At the DFT (PBE) level, the neutral point defect V_Pb in CdPbSeTe (space group R3m, no. 160) (-0.5% biaxial strain in the (0001) plane, 28-atom supercell) shows a mean outward shift of the defect site's first shell of neighbours of 0.099 Å and a largest shift of a host atom of 0.168 Å.
According to DFT (PBE), ordered Hf0.75Zr0.25N (space group Imm2, no. 44) has a density of states within about 0.2 eV of the Fermi level of 0.236 states/eV per atom.
According to PBE+D3(BJ), an isolated sheet of BiSbSe3 (space group R3m, no. 160) (1-layer) (remark: doubtful) has an electron affinity of 4.95 eV.
At the rVV10 level, a (100)-oriented surface of ordered TiSe0.5S0.5 (space group Imm2, no. 44) (t_film = 6.6 Å) shows an electron affinity of 4.01 eV.
According to DFT (PBEsol), ordered Hf0.5Zr1.5CN (space group Cmmm, no. 65) has a calculated band gap of 0.00 eV.
According to PET-OMat-S (machine-learned potential), a (001)-oriented surface of zinc bismuth oxide ZnBi2O6 (space group P42/mnm, no. 136) (t_film = 14.9 Å) has a surface energy of 1.49 J/m2.
At the DFT-LDA level, a (11-20)-oriented surface of In2CS (space group R3m, no. 160) (t_film = 3.8 Å) shows an electron affinity of 4.24 eV.
According to DFT (PBEsol), a (010)-oriented surface of calcium lead oxide Ca2PbO4 (space group Pbam, no. 55) (t_film = 14.6 Å) has an electron affinity of 3.51 eV.